Task: estimate the DD-RSH-CAM result for aluminum-site cadmium in alpha-alumina (remark: this charge state isn't settled).
Answer: shortest Cd–O bond length, q = +2 2.03 Å, off-center displacement of Cd (charge state +2) 0.36 Å, shortest Cd–O bond length, q = +1 2.02 Å, off-center displacement of Cd (charge state +1) 0.27 Å, shortest Cd–O bond length, q = -1 2.04 Å and off-center displacement of Cd (charge state -1) 0.28 Å

Q: What does r2SCAN+rVV10 on rescaled rev-vdW-DF2 geometries give for ruthenium incorporated at one Sc lattice site 4.8 Å beneath the ScSi(010) surface (Sc-terminated) (axes c < a < b) (remark: the same calculation in rev-vdW-DF2 missed its lab check on pure metals; run without spin, though it may be magnetic)?
A: The substitution energy E_sub (Ru on the Sc site, elemental solid reference states) is 1.95 eV.